Crystal	Space group	Theory	Theoretical band gap [eV]	measured
SrMg2Sb2	P-3m1	HSE06	1.5	-
Ca3AsN	Pm-3m	HSE06	1.5	-
Sc3Hf2TaN6	C2/m	HSE06	0.0	-
Na2Tl2PtO6	C2/m	HSE06	2.3	-
Na4Sr3As4	Immm	r2SCAN+rVV10	0.1	-
Eu4Re6O19	I23	r2SCAN	0.0	-
NaZn2GaSe4	I-42m	r2SCAN+rVV10	1.9	-
NaBaBiZrO6	F-43m	HSE06	3.0	-
Na2CrCl2F2	P-1	HSE06	3.8	-
MgCd3Cl8	R-3m	HSE06	5.1	-
C5H2N4	Pca2_1	HSE06	3.4	-
Sc4PdZn2In	R-3m	r2SCAN	0.0	-
Li2Ca2Si2O7	P6_122	HSE06	6.6	-
Ba2SnGeTe5	Cmc2_1	HSE06	0.0	-
SrNi2RhGa4	R-3m	r2SCAN	0.0	-
CsSr2Cl5	Immm	HSE06	6.2	-
KLiTcCl6	P-31c	r2SCAN+rVV10	2.1	-
Fr2SbCl5	I4mm	r2SCAN+rVV10	3.3	-
K3Y2SbTe6	C2/m	HSE06	2.5	-
Sc6SnSe4	Cmcm	r2SCAN	0.0	-
Sr2ScPd4Sb3	P-4m2	r2SCAN	0.0	-
CaMg5Pd2	Immm	r2SCAN	0.0	-
Ba2ScWO6	C2/m	HSE06	1.1	-
Y5Sc4Ir4	I4/m	r2SCAN	0.0	-
Ce3O4Br	Cmcm	HSE06	2.9	-
NaCa2MnCl8	P2/m	r2SCAN+U+rVV10	1.1	-
ZnNiMnF6	P-31c	r2SCAN+U	3.5	-
NiCr2GeO6	R3	HSE06	4.4	-
NaAgF5	C2/c	HSE06	0.0	-
CaBi2Al2O7	R32	r2SCAN	3.8	-
ZnO	P3m1	HSE06	2.5	ZnO (P63mc): band gap 3.4 eV (0 K)
Ca2Au4AlSi3	P-4m2	r2SCAN	0.0	-